First-principles data

## rhombohedral RuCoNi2 in R-3m, (10-10) slab, 6.6 Å film
DFT-HSE06 results
DOS within ~0.2 eV of EF: 0.368 states/eV per atom
spin polarization ratio near the Fermi energy: -27.04 %
maximum site-projected spin moment: 2.306 μ_B

## monoclinic FeCuTi4Si4 in Cm
DFT-PBEsol results
V/N: 13.9 Å³ per atom

## tetragonal hafnium germanate in P4/nbm, (1 0 0) slab, 10.2 Å film
DFT-HSE06 results
surface energy σ: 0.98 J/m^2

## tetragonal ordered Ta0.5Nb0.5Se4 in P422, (1 0 0) slab, 17.6 Å film
MACE-MPA-0 (machine-learned potential) results
surface energy σ: 0.06 J/m^2